1. PtSn4 (space group Ccce, no. 68), +1.5% (001) biaxial strain, out-of-plane dimension fixed: AM05 density of states within about 0.2 eV of the Fermi level 0.330 states/eV per atom, energy relative to the unstrained cell 4.712 meV/atom, mean in-plane stress, positive in tension 2.220 GPa